Within GGA-PBEsol, Al$_5$As$_3$Sb$_2$ [I$\bar{4}$m2, #119] is found to have a C13 of 48.18 GPa, a C33 of 92.54 GPa, a C44 of 43.32 GPa, a VRH Poisson's ratio of 0.272, a Vickers hardness H$_V$ from an empirical formula of 5.164 GPa and a polycrystalline P-wave velocity of 5.249 km s⁻¹.
Within GGA-PBEsol, Ir$_4$P$_4$Se$_3$Te [R3, #146] is found to have a C13 of 121.5 GPa, a C33 of 298.7 GPa, a C44 of 133.0 GPa, a VRH Poisson's ratio of 0.247, a polycrystalline P-wave velocity of 5.718 km s⁻¹ and a transverse wave speed c$_T$ in a polycrystalline solid of 3.313 km s⁻¹.